First-principles data

Q: What does r2SCAN+rVV10 give for the Ir(001)/P4mm-PbZr0.5Ti0.5O3(001)/Ir(001) junction in short circuit (16 cation planes thick, ending in (Zr,Ti)O2 below and PbO above, ordered alloy, fcc Ir strained to fit the film, abrupt single-domain model, polarized away from the top interface, planes counted from the interface that the polarization points away from) (remark: not checked against measurements)?
A: The layer-resolved density of states at EF for cation layer 13 is 0.00070 per eV per cation, the layer-resolved density of states at EF for cation layer 14 is 0.0069 per eV per cation, the layer-resolved density of states at EF for cation layer 15 is 0.025 per eV per cation and the layer-resolved density of states at EF for cation layer 16 is 0.12 per eV per cation.

Q: What does r2SCAN on r2SCAN+rVV10 geometries give for an Al atom (bonded to 3 C, and to O of the surface) of intact adsorbed AlEt3 on dried amorphous SiO2, with strained, exposed Si and 1.4 free OH per nm² (coverage 0.69 per nm²) (remark: one small patch, and a learned potential made the glass; the surface is metastable, as it has a lower form; at best metastable, as a reacted form is lower)?
A: The ground-state QTAIM charge of Al is 2.29 e, the Bader charge on Al in the core-hole state, including the charge of the hole is 2.33 e and the extra electrons in the adsorbate's Bader volumes with the core hole relative to the ground state (overestimate of charge transfer) is 0.11.

Task: estimate the HSE06 on r2SCAN geometries result for fluorine-doped c-SrTiO3 (Pm-3m) (F on 4.17% of O sites, 2.1×10²¹ F atoms per cm³) (regularly spaced neutral dopants, constrained to the pristine r2SCAN cell, no SO coupling) (remark: not checked against measurements; forms that distort the whole host were lower).
Answer: shift on doping of the fourth-lowest level into which the valence band edge splits (majority spin) 0.001 eV and spectral weight of the fourth-lowest level into which the valence band edge splits (majority spin) 33 %

Q: What does r2SCAN with semicore states give for a Zn atom (bonded to 4 O at 1.94 to 2.02 Å) in amorphous gallium-zinc oxide (1:2 Ga:Zn) (quenched structure 6, no defects) (remark: such values missed their lab check; a learned potential made the glass)?
A: The ⁶⁷Zn NQCC (C_Q) is 29.9 MHz.

Task: estimate the r²SCAN result for a manganese dopant on a zinc site (MnZn) in ZnInGaO4 (R3m, rhombohedral) (modeled as ordered, net defect charge +3 e, N↑ − N↓ = 2).
Answer: Mn self-force constant along the softest principal axis 24.2 eV/Å², on-site force constant of Mn along the intermediate principal axis 43.8 eV/Å² and largest eigenvalue of the on-site force-constant matrix of Mn 43.8 eV/Å²

Q: What does r2SCAN+rVV10 on r2SCAN geometries give for an extra Ni atom in hydrogenated amorphous silicon carbonitride (SiCN:H) with 21% H (charge 0, mean over cells) (remark: not checked against measurements; the glass is a bond-switching model; the guest binds to a flaw of the glass in some cells)?
A: The migration barrier over 10 Å from the lowest-energy site is 2.34 eV.

Q: What does HISS give for the amorphous Al2O3/bixbyite In2O3(001) interface with one nearby O atom replaced by C (in bixbyite In2O3, 2.5 Å from interface 1) (remark: one site in one model; the defect moves or rebonds away from this site; includes a wider rearrangement of the stack; an unsure charge correction; the same calculation in HSE06 missed its lab check)?
A: The (+6/+2) charge-transition level measured from the valence-band top of bixbyite In2O3 is 2.78 eV.

Q: What does HSE06 on r2SCAN geometries give for an O atom (bonded to 2 Ga and 2 Zn; 3.05 Å from the defect) at an O vacancy holding one H (charge -1; as H on metal; the missing O was bonded to 2 In and 2 Zn; nearest metals In at 1.7 Å, In at 2.1 Å, Zn at 2.3 Å, Zn at 2.3 Å and In at 3.2 Å) in amorphous In-Ga-Zn oxide (In:Ga:Zn = 4:2:3) (remark: such values missed their lab check; a learned potential made the glass; metals trap two of the electrons, and in HSE06 such forms are almost never as stable as charge +1; the sign means little, as η is near 1)?
A: The ¹⁷O NMR quadrupolar coupling parameter C_Q is -2.91 MHz.